transition-state theory on rev-vdW-DF2//r2SCAN+rVV10 gives the reaction Si-H* + AcOH → Si-OAc* + H2 (AcOH = acetic acid) on dimerized Si(100)-(2×1) surface saturated with one H atom per dimer atom (in-plane cell area 1.18 nm², pressure of the gas 10 Pa) (remark: this method missed its lab check on sticking probabilities) a Arrhenius activation energy of the reaction from the adsorbed state (250 °C) of 0.93 eV, a log10 of the rate constant of the reaction from the adsorbed state in s⁻¹ (250 °C) of 2.9, a log10 of the reverse rate constant in s⁻¹ (250 °C) of -4.5 and a log10 of the reaction probability per collision (250 °C) of -10.9.

transition-state theory on HSE06-D3(BJ)//r2SCAN+rVV10 gives the reaction O-H* + Ta(NMe2)5 → O-Ta(NMe2)4* + HNMe2 (Ta(NMe2)5 = pentakis(dimethylamido)tantalum) at a full inhibitor layer of acetic acid (bound by AcOH + OH* → C2H3O2* + H2O; 0.7 per nm²) on methyl-terminated amorphous SiO2 with residual OH (2.8 Si-CH3 and 1.4 OH per nm²), a model of SiOCH (in-plane cell area 1.45 nm², pressure of the gas 10 Pa) (remark: not checked against measurements; one patch of a glass that a learned potential made; the slab may have a lower form; with estimated vibrations) a Arrhenius activation energy of the reaction from the adsorbed state (250 °C) of 0.89 eV, a log10 of the rate constant of the reaction from the adsorbed state in s⁻¹ (250 °C) of 5.3, a log10 of the reverse rate constant in s⁻¹ (250 °C) of 4.0 and a log10 of the reaction probability per collision (250 °C) of -8.0.

transition-state theory on r2SCAN+rVV10 gives the reaction Hf(NEtMe)4 → C12H31HfN4* + H* (by C-H scission; Hf(NEtMe)4 = tetrakis(ethylmethylamido)hafnium) at a full inhibitor layer of butanal (bound by butanal → C4H7O* + ½ H2; 4.0 per nm²) on bare W(110) surface (in-plane cell area 1.48 nm², pressure of the gas 10 Pa) (remark: not checked against measurements; an unconfirmed saddle; with estimated vibrations) a Arrhenius activation energy of the reaction from the adsorbed state (250 °C) of 1.82 eV, a log10 of the prefactor of the reaction from the adsorbed state in s⁻¹ (250 °C) of 9.4, a log10 of the rate constant of the reaction from the adsorbed state in s⁻¹ (250 °C) of -8.1, a log10 of the reverse rate constant in s⁻¹ (250 °C) of 7.7 and a log10 of the reaction probability per collision (250 °C) of -22.4.

transition-state theory on r2SCAN+rVV10 predicts that the reaction Ru(dmbd)(CO)3 → Ru(dmbd)(CO)2* + CO* (Ru(dmbd)(CO)3 = tricarbonyl(2,3-dimethylbutadiene)ruthenium) at a full inhibitor layer of 3-hexyne (bound by hexyne → C6H9* + ½ H2; 3.2 per nm²) on bare Ru(0001) surface (in-plane cell area 1.57 nm², pressure of the gas 10 Pa) (remark: not checked against measurements; with estimated vibrations) has a Arrhenius activation energy of the reaction from the adsorbed state (250 °C) of 1.87 eV, a log10 of the prefactor of the reaction from the adsorbed state in s⁻¹ (250 °C) of 11.7, a log10 of the rate constant of the reaction from the adsorbed state in s⁻¹ (250 °C) of -6.2, a log10 of the reverse rate constant in s⁻¹ (250 °C) of -6.4 and a log10 of the reaction probability per collision (250 °C) of -21.0.

transition-state theory on r2SCAN+rVV10 gives the reaction O-H* + MoO2Cl2 → O-MoO2Cl* + HCl at a full inhibitor layer of acetic acid (bound by AcOH + OH* → C2H3O2* + H2O; 5.4 per nm²), less one molecule per cell, on amorphous Al2O3 with 7.2×10¹⁴ OH/cm² (in-plane cell area 1.11 nm², pressure of the gas 10 Pa) (remark: not checked against measurements; one patch of a glass that a learned potential made; the reference layer relaxed to a lower form; the slab has a lower form; with estimated vibrations) a Arrhenius activation energy of the reaction from the adsorbed state (400 °C) of 1.46 eV, a log10 of the prefactor of the reaction from the adsorbed state in s⁻¹ (400 °C) of 13.2, a log10 of the rate constant of the reaction from the adsorbed state in s⁻¹ (400 °C) of 2.3, a log10 of the reverse rate constant in s⁻¹ (400 °C) of 8.8, a Arrhenius activation energy of desorption of the gaseous product (400 °C) of 0.50 eV and a log10 of the prefactor of desorption of the gaseous product in s⁻¹ (400 °C) of 15.6.

transition-state theory on r2SCAN+rVV10 gives the reaction O-H* + Ru(EtCp)2 → O-Ru(EtCp)* + EtCpH (Ru(EtCp)2 = bis(ethylcyclopentadienyl)ruthenium) at a full inhibitor layer of 3-hexyne (bound by hexyne + H* → C6H11*; 2.5 per nm²) on amorphous HfO2 with 6.7×10¹⁴ OH/cm² (in-plane cell area 1.19 nm², pressure of the gas 10 Pa) (remark: not checked against measurements; from a constrained structure, not a true saddle; one patch of a glass that a learned potential made; with estimated vibrations) a Arrhenius activation energy of the reaction from the adsorbed state (250 °C) of 2.62 eV, a log10 of the prefactor of the reaction from the adsorbed state in s⁻¹ (250 °C) of 12.5, a log10 of the rate constant of the reaction from the adsorbed state in s⁻¹ (250 °C) of -12.7 and a log10 of the reaction probability per collision (250 °C) of -24.6.

transition-state theory on HSE06-D3(BJ)//r2SCAN+rVV10 gives the reaction [C2H4S2]H* + MoO2Cl2 → [C2H4S2]MoO2Cl* + HCl at a full inhibitor layer of 1,2-ethanedithiol (bound by ethanedithiol + NH2* → C2H5S2* + NH3; 3.4 per nm²) on a-Si3N4 surface bearing 4.3 NH2 groups and 4.3 NH groups per nm² (in-plane cell area 1.16 nm², pressure of the gas 10 Pa) (remark: not checked against measurements; its edge-sharing tetrahedra may be unusually reactive; one patch of a glass that a learned potential made; the reference layer relaxed to a lower form; the slab has a lower form; with estimated vibrations) a Arrhenius activation energy of the reaction from the adsorbed state (400 °C) of 0.91 eV, a log10 of the rate constant of the reaction from the adsorbed state in s⁻¹ (400 °C) of 6.4, a log10 of the reverse rate constant in s⁻¹ (400 °C) of 7.7 and a log10 of the reaction probability per collision (400 °C) of -6.2.

transition-state theory on optB88-vdW//r2SCAN+rVV10 gives the reaction O-H* + Ru(dmbd)(CO)3 → O-Ru(CO)3(dmbd·H)* (Ru(dmbd)(CO)3 = tricarbonyl(2,3-dimethylbutadiene)ruthenium) on amorphous TiO2 with 4.1×10¹⁴ OH/cm² (in-plane cell area 1.46 nm², pressure of the gas 10 Pa) (remark: r2SCAN+rVV10 missed its lab check on sticking probabilities; a lower path may exist; one patch of a glass that a learned potential made) a Arrhenius activation energy of the reaction from the adsorbed state (250 °C) of 0.71 eV, a log10 of the rate constant of the reaction from the adsorbed state in s⁻¹ (250 °C) of 5.7, a log10 of the reverse rate constant in s⁻¹ (250 °C) of 9.5 and a log10 of the forward rate per site in s⁻¹, ignoring the reverse reaction (250 °C) of 1.8.

transition-state theory on r2SCAN+rVV10 predicts that the reaction N-H* + Ru(dmpd)2 → N-Ru(dmpd)* + Hdmpd (Ru(dmpd)2 = bis(2,4-dimethylpentadienyl)ruthenium) on AlN(0001) slab in which three of every four top aluminum atoms carry NH2 and the fourth carries NH3 (in-plane cell area 1.00 nm², pressure of the gas 10 Pa) (remark: this method missed its lab check on sticking probabilities; a lower path may exist; the polar slab has an unscreened field) has a Arrhenius activation energy of the reaction from the adsorbed state (250 °C) of 2.69 eV, a log10 of the prefactor of the reaction from the adsorbed state in s⁻¹ (250 °C) of 12.7, a log10 of the rate constant of the reaction from the adsorbed state in s⁻¹ (250 °C) of -13.2, a log10 of the reverse rate constant in s⁻¹ (250 °C) of 7.8 and a log10 of the reaction probability per collision (250 °C) of -24.6.

transition-state theory on rev-vdW-DF2//r2SCAN+rVV10 gives the reaction Ru(EtCp)2 → Ru(EtCp)* + EtCp* (Ru(EtCp)2 = bis(ethylcyclopentadienyl)ruthenium) at a full inhibitor layer of benzenethiol (bound by PhSH → C6H5S* + ½ H2; 5.4 per nm²) on bare Cu(111) (1.48 nm² cell, gas at 10 Pa) (remark: not checked against measurements; a surface atom is drawn up, over an unknown barrier; from a constrained structure, not a true saddle; with estimated vibrations) a Arrhenius activation energy of the reaction from the adsorbed state (250 °C) of 3.68 eV, a log10 of the rate constant of the reaction from the adsorbed state in s⁻¹ (250 °C) of -21.6 and a log10 of the reaction probability per collision (250 °C) of -35.4.

transition-state theory on optB88-vdW//r2SCAN+rVV10 gives the reaction C6H11O* + H2O → C6H12O + OH* at a full inhibitor layer of 3-hexyne (bound by hexyne + H* → C6H11*; 2.8 per nm²) on OH-covered Cu2O(100) (5.6 bridging OH per nm²), a model for native Cu oxide (in-plane cell area 1.43 nm², pressure of the gas 10 Pa) (remark: r2SCAN+rVV10 missed its lab check on layers' densities and losses; the adsorbed and transition states count from slightly different forms of the surface; the reference surface relaxed to a lower form) a Arrhenius activation energy of the reaction from the adsorbed state (250 °C) of 0.89 eV and a log10 of the rate constant of the reaction from the adsorbed state in s⁻¹ (250 °C) of 3.5.

transition-state theory on r2SCAN+rVV10 gives the reaction MoCp2H2 → MoH2(C5H5)* + C5H5* (MoCp2H2 = bis(cyclopentadienyl)dihydridomolybdenum) on bare TiN(100) (1.16 nm² cell, gas at 10 Pa) (remark: this method missed its lab check on sticking probabilities; a higher saddle may lie on the way; crowded by its periodic images; the adsorbed molecule has a nearly broken bond) a Arrhenius activation energy of the reaction from the adsorbed state (250 °C) of 0.11 eV, a log10 of the prefactor of the reaction from the adsorbed state in s⁻¹ (250 °C) of 13.2, a log10 of the rate constant of the reaction from the adsorbed state in s⁻¹ (250 °C) of 12.2 and a log10 of the forward rate per site in s⁻¹, ignoring the reverse reaction (250 °C) of 4.2.